DFT results

Q: What does r²SCAN give for Ti2NiC in Cmcm?
A: The electric field gradient V_zz at Ni is -8.73 ×10²¹ V/m², the Ni-site field-gradient asymmetry parameter is 0.80, the Ni quadrupolar coupling constant C_Q (absolute value) is 34.2 MHz, the highest ν_NQR(Ni) is 18.8 MHz, the electric field gradient V_zz at C is -1.03 ×10²¹ V/m² and the C-site field-gradient asymmetry parameter is 0.04.

Task: estimate the r²SCAN+rVV10 result for BaSrLa2Se4 in P2/m, #10.
Answer: electric field gradient V_zz at Ba -2.17 ×10²¹ V/m², Ba-site field-gradient asymmetry parameter 0.73, Ba quadrupolar coupling constant C_Q (absolute value) 12.4 MHz, highest ν_NQR(Ba) 6.73 MHz, electric field gradient V_zz at Sr -1.03 ×10²¹ V/m² and Sr-site field-gradient asymmetry parameter 0.49

Task: estimate the r²SCAN result for Zr2Ni3Si5 in Ibam, #72.
Answer: electric field gradient V_zz at Zr -4.46 ×10²¹ V/m², Zr-site field-gradient asymmetry parameter 0.32, Zr quadrupolar coupling constant C_Q (absolute value) 19.0 MHz and highest ν_NQR(Zr) 5.59 MHz

Task: estimate the r²SCAN+rVV10 result for RbBaInAs2 in C2/m, #12.
Answer: electric field gradient V_zz at Rb -5.43 ×10²¹ V/m², Rb-site field-gradient asymmetry parameter 0.67, Rb quadrupolar coupling constant C_Q (absolute value) 17.5 MHz, highest ν_NQR(Rb) 9.41 MHz, electric field gradient V_zz at Ba 13.5 ×10²¹ V/m² and Ba-site field-gradient asymmetry parameter 0.20

Q: What does r²SCAN give for AgCu2TiS4 in I-42m, #121?
A: The electric field gradient V_zz at Ti is -3.45 ×10²¹ V/m², the Ti-site field-gradient asymmetry parameter is 0.00, the Ti quadrupolar coupling constant C_Q (absolute value) is 20.6 MHz, the highest ν_NQR(Ti) is 4.42 MHz, the electric field gradient V_zz at S is -3.76 ×10²¹ V/m² and the S-site field-gradient asymmetry parameter is 0.05.

Task: estimate the r²SCAN result for SrPd2Al3 in Cmcm, #63.
Answer: electric field gradient V_zz at Sr -4.25 ×10²¹ V/m², Sr-site field-gradient asymmetry parameter 0.33, Sr quadrupolar coupling constant C_Q (absolute value) 31.4 MHz, highest ν_NQR(Sr) 5.18 MHz, electric field gradient V_zz at Pd -6.30 ×10²¹ V/m² and Pd-site field-gradient asymmetry parameter 0.34

Task: estimate the r²SCAN+rVV10 result for silver indium ditelluride in I-42d, #122.
Answer: electric field gradient V_zz at Te -25.5 ×10²¹ V/m² and Te-site field-gradient asymmetry parameter 0.70

Q: What does r²SCAN give for Y2Co2Cu in Immm, #71?
A: The electric field gradient V_zz at Cu is -5.92 ×10²¹ V/m², the Cu-site field-gradient asymmetry parameter is 0.21, the Cu quadrupolar coupling constant C_Q (absolute value) is 31.5 MHz and the highest ν_NQR(Cu) is 15.9 MHz.

Q: What does r²SCAN give for arsenopyrite-type FeAsTe?
A: The electric field gradient V_zz at Te is 13.2 ×10²¹ V/m² and the Te-site field-gradient asymmetry parameter is 0.67.

Q: What does r²SCAN give for Co2SbAs in Pmma, #51?
A: The electric field gradient V_zz at Sb is 12.3 ×10²¹ V/m², the Sb-site field-gradient asymmetry parameter is 0.13, the Sb quadrupolar coupling constant C_Q (absolute value) is 161 MHz, the highest ν_NQR(Sb) is 48.1 MHz, the electric field gradient V_zz at As is 5.73 ×10²¹ V/m² and the As-site field-gradient asymmetry parameter is 0.02.

Task: estimate the r²SCAN+rVV10 result for La3AgGeTe7 in P63, #173.
Answer: electric field gradient V_zz at Ge -1.68 ×10²¹ V/m², Ge-site field-gradient asymmetry parameter 0.00, Ge quadrupolar coupling constant C_Q (absolute value) 7.96 MHz and highest ν_NQR(Ge) 1.33 MHz

Q: What does r²SCAN+rVV10 give for C10H10BrF6N2P in P21/c, #14?
A: The electric field gradient V_zz at P is 0.50 ×10²¹ V/m², the P-site field-gradient asymmetry parameter is 0.18, the electric field gradient V_zz at N is -2.65 ×10²¹ V/m², the N-site field-gradient asymmetry parameter is 0.10, the N quadrupolar coupling constant C_Q (absolute value) is 1.31 MHz and the highest ν_NQR(N) is 1.02 MHz.

Task: estimate the r²SCAN+rVV10 result for C11H15AgCl2N2O6S in P21, #4.
Answer: electric field gradient V_zz at Ag -16.9 ×10²¹ V/m², Ag-site field-gradient asymmetry parameter 0.64, electric field gradient V_zz at S 0.98 ×10²¹ V/m², S-site field-gradient asymmetry parameter 0.61, S quadrupolar coupling constant C_Q (absolute value) 1.64 MHz and highest ν_NQR(S) 0.867 MHz

Task: estimate the r²SCAN result for Mn2Co2Ir2AlSi in P-4m2, #115.
Answer: electric field gradient V_zz at Co -0.84 ×10²¹ V/m², Co-site field-gradient asymmetry parameter 0.96, Co quadrupolar coupling constant C_Q (absolute value) 8.53 MHz, highest ν_NQR(Co) 1.65 MHz, electric field gradient V_zz at Al -0.13 ×10²¹ V/m² and Al-site field-gradient asymmetry parameter 0.00

Task: estimate the r²SCAN result for Na5NiO2S in P4/mmm, #123.
Answer: electric field gradient V_zz at Ni -17.7 ×10²¹ V/m², Ni-site field-gradient asymmetry parameter 0.87, Ni quadrupolar coupling constant C_Q (absolute value) 69.2 MHz, highest ν_NQR(Ni) 38.8 MHz, electric field gradient V_zz at O -4.13 ×10²¹ V/m² and O-site field-gradient asymmetry parameter 0.20

Q: What does r²SCAN give for InCrO4Cl in C2/m, #12?
A: The electric field gradient V_zz at In is -1.50 ×10²¹ V/m², the In-site field-gradient asymmetry parameter is 0.83, the In quadrupolar coupling constant C_Q (absolute value) is 28.0 MHz, the highest ν_NQR(In) is 4.40 MHz, the electric field gradient V_zz at Cr is 0.56 ×10²¹ V/m² and the Cr-site field-gradient asymmetry parameter is 0.81.

Task: estimate the r²SCAN result for ScMo3 in Immm, #71.
Answer: electric field gradient V_zz at Sc 1.34 ×10²¹ V/m², Sc-site field-gradient asymmetry parameter 0.74, Sc quadrupolar coupling constant C_Q (absolute value) 7.14 MHz and highest ν_NQR(Sc) 1.44 MHz

Task: estimate the r²SCAN result for Mg7Zn in I4/mmm, #139.
Answer: electric field gradient V_zz at Zn 0.90 ×10²¹ V/m², Zn-site field-gradient asymmetry parameter 0.00, Zn quadrupolar coupling constant C_Q (absolute value) 2.67 MHz and highest ν_NQR(Zn) 0.800 MHz

Task: estimate the r²SCAN result for Y2NiN2 in I4/mmm, #139.
Answer: electric field gradient V_zz at N 1.33 ×10²¹ V/m², N-site field-gradient asymmetry parameter 0.00, N quadrupolar coupling constant C_Q (absolute value) 0.659 MHz and highest ν_NQR(N) 0.494 MHz

Task: estimate the r²SCAN+rVV10 result for Ba2MnAlS5 in Cmc21, #36.
Answer: electric field gradient V_zz at Mn 2.88 ×10²¹ V/m², Mn-site field-gradient asymmetry parameter 0.73, Mn quadrupolar coupling constant C_Q (absolute value) 23.0 MHz, highest ν_NQR(Mn) 6.37 MHz, electric field gradient V_zz at Al -1.65 ×10²¹ V/m² and Al-site field-gradient asymmetry parameter 0.03

Q: What does r²SCAN+rVV10 give for Hg3PCl3 in P-3m1, #164?
A: The electric field gradient V_zz at P is 3.17 ×10²¹ V/m², the P-site field-gradient asymmetry parameter is 0.00, the electric field gradient V_zz at Cl is -8.60 ×10²¹ V/m², the Cl-site field-gradient asymmetry parameter is 0.88, the Cl quadrupolar coupling constant C_Q (absolute value) is 17.0 MHz and the highest ν_NQR(Cl) is 9.53 MHz.

Task: estimate the r²SCAN+rVV10 result for Ba6AuN in P-31m, #162.
Answer: electric field gradient V_zz at Ba -11.1 ×10²¹ V/m², Ba-site field-gradient asymmetry parameter 0.74, Ba quadrupolar coupling constant C_Q (absolute value) 63.4 MHz, highest ν_NQR(Ba) 34.5 MHz, electric field gradient V_zz at N -0.18 ×10²¹ V/m² and N-site field-gradient asymmetry parameter 0.00

Q: What does r²SCAN give for La2Co2Ni in C2/m, #12?
A: The electric field gradient V_zz at Co is -2.94 ×10²¹ V/m², the Co-site field-gradient asymmetry parameter is 0.88, the Co quadrupolar coupling constant C_Q (absolute value) is 29.9 MHz and the highest ν_NQR(Co) is 5.87 MHz.

Q: What does r²SCAN give for WNi2Rh in Pmmn, #59?
A: The electric field gradient V_zz at W is 7.90 ×10²¹ V/m², the W-site field-gradient asymmetry parameter is 0.70, the electric field gradient V_zz at Ni is 1.27 ×10²¹ V/m², the Ni-site field-gradient asymmetry parameter is 0.28, the Ni quadrupolar coupling constant C_Q (absolute value) is 4.97 MHz and the highest ν_NQR(Ni) is 2.52 MHz.